## CN<sub>2</sub>NbTi<sub>2</sub> (No. 164), biaxially strained by -4.5% in the (0001) plane, cell otherwise fixed
PBEsol results
average nearest-neighbour interatomic distance: 2.068 Å
smallest first-neighbour distance of carbon: 2.064 Å
longest C bond length in the first coordination shell: 2.064 Å

## barium calcium titanium oxide BaCaTi<sub>2</sub>O<sub>6</sub> (No. 123), lattice fixed to that of BaSrTi<sub>2</sub>O<sub>6</sub>
PBEsol results
average nearest-neighbour interatomic distance: 2.113 Å
average distance from the Ca site to its 12 nearest neighbors: 2.736 Å

## Cs2SnGeBr6 (P4/m), on the lattice of Cs2SnGeI6
PBEsol results
average nearest-neighbour interatomic distance: 3.191 Å
average distance from the Br site to its 2 nearest neighbors: 2.993 Å

## intermetallic Ru<sub>2</sub>Co<sub>3</sub>Ni<sub>3</sub> (No. 115), lattice fixed to that of Fe<sub>2</sub>Co<sub>3</sub>Ni<sub>3</sub>
PBEsol results
average nearest-neighbour interatomic distance: 2.456 Å
average distance from the Ru site to its 12 nearest neighbors: 2.465 Å

## lithium indium aluminum sulfide Li<sub>2</sub>InAlS<sub>4</sub> (No. 82), lattice fixed to that of Li<sub>2</sub>InAlSe<sub>4</sub>
PBEsol results
average nearest-neighbour interatomic distance: 2.415 Å
average distance from the S site to its 4 nearest neighbors: 2.518 Å

## chromium nickel telluride CrNiTe<sub>2</sub> (No. 164), ε = +3% along [11-20], all other strain components zero
PBEsol results
average nearest-neighbour interatomic distance: 2.675 Å
smallest first-neighbour distance of chromium: 2.709 Å
longest Cr bond length in the first coordination shell: 2.808 Å

## Hf2TaNb2C5 (C2/m), +2.25% shear strain between [100] and [010]
r2SCAN results
average nearest-neighbour interatomic distance: 2.235 Å
smallest first-neighbour distance of tantalum: 2.218 Å
longest Ta bond length in the first coordination shell: 2.262 Å

## zirconium tantalum carbide ZrTaC<sub>2</sub> (No. 166), sheared by +2.4% between the [0001] and [1-100] axes
PBE results
average nearest-neighbour interatomic distance: 2.247 Å
smallest first-neighbour distance of zirconium: 2.302 Å
longest Zr bond length in the first coordination shell: 2.345 Å